First-principles data

At the rev-vdW-DF2 level, PhSH adsorbed on bare Ru(0001) (coverage 0.99 per nm², reacted: split into C6H5S (on Ru) and H (on Ru), 1 S-H bond opened) (remark: the same calculation in r2SCAN+rVV10 missed its lab check; other products may be lower) shows a reactive adsorption energy from the gas (negative if exothermic) of -4.63 eV.
According to RPBE-D3//r²SCAN+rVV10, the HF/wurtzite ZnO(10-10) adsorption system, fluorinated surface with 11.9 fluorine atoms/nm² (coverage 0.75 per nm², reacted: split into F (on Zn) and H (on O), 1 F-H bond opened) (remark: not checked against measurements; the surface is metastable, as it has a lower form; other products may be lower) has a reactive adsorption energy from the gas (negative if exothermic) of -0.74 eV.
According to RPBE-D3//r²SCAN+rVV10, MeCHO adsorbed on amorphous SiO2 with 4.1 Si-CH3 per nm² (coverage 0.69 per nm², reacted: C3H7O (with CH3 from the surface, on Si)) (remark: not checked against measurements; one small patch, and a learned potential made the glass; other products may be lower) has a reactive adsorption energy from the gas (negative if exothermic) of -1.62 eV.
According to r²SCAN+rVV10, adsorbed CF2 on the Si0.5Ge0.5(100)-2×1 surface with singly Cl-terminated dimers (one Cl per dimer atom) (coverage 0.82 per nm², reacted: its C on 1 Ge and 1 Si, inserted into a surface bond, and in the surface 1 Ge-Si bond opened) (remark: not checked against measurements; one random arrangement of the alloy; other products may be lower) has a reactive adsorption energy from the gas (negative if exothermic) of -2.18 eV.